Calculated properties

| Crystal | Symmetry | Method | Result |
|---|---|---|---|
| Pa(SO4)2Cl | P-3m1 | r²SCAN | per-atom electron population of the occupied Pa(6d) states 1.6; mean energy of the filled protactinium 6d states measured from the valence band edge -5.16 eV; per-atom electron population of the occupied Pa(5f) states 1.5; mean energy of the filled protactinium 5f states measured from the valence band edge -2.78 eV; per-atom electron population of the occupied S(3p) states 1.2; mean energy of the filled sulfur 3p states measured from the valence band edge -6.38 eV |
| Ta2Fe3Ge | P63/mmc | r²SCAN | per-atom electron population of the occupied Ta(5d) states 4.1; occupied Ta 5d band centre relative to EF -2.53 eV; per-atom electron population of the occupied Fe(3d) states 6.8; occupied Fe 3d band centre relative to EF -2.76 eV; per-atom electron population of the occupied Ge(4s) states 1.3; occupied Ge 4s band centre relative to EF -10.17 eV |
| stannite Cu2CoSnSe4 | - | r²SCAN | per-atom electron population of the occupied Sn(5p) states 2.0; per-atom electron population of the occupied Se(4p) states 4.7; mean energy of the filled selenium 4p states measured from the valence band edge -3.75 eV |
| Li4FeO4 | P-1 | r²SCAN+U | per-atom electron population of the occupied Fe(3d) states 5.7; mean energy of the filled iron 3d states measured from the valence band edge -5.09 eV; per-atom electron population of the occupied O(2p) states 5.2; mean energy of the filled oxygen 2p states measured from the valence band edge -2.44 eV |